| compound | system | functional | remark | Et − Ev (+1/-1), Si [eV] |
|---|---|---|---|---|
| interstitial H near the interface of SiO2 on Si(001) (model 3) | 0.5 Å into the amorphous SiO2 from interface 1, bonded to 1 Si at charge +1, bonded to 1 Si at charge -1 | TASK | one site in one model; one charge is only metastable; the same calculation in HSE06 missed its lab check | 1.09 |